## hexagonal ScInS2 [P63/mmc], +1% biaxial strain in the (10-10) plane
DFT-PBEsol results
remark: doubtful
effective mass of electrons: 0.39 mₑ

## orthorhombic Al4B3P7 [Imm2]
TASK results
effective mass of electrons: 0.35 mₑ

## rhombohedral ScCuO2
DFT-r2SCAN results
effective mass of electrons: 0.70 mₑ

## C4H9NO4Se [Pc], at 1.5 GPa
r2SCAN+D3(BJ) results
remark: doubtful
effective mass of electrons: 2.12 mₑ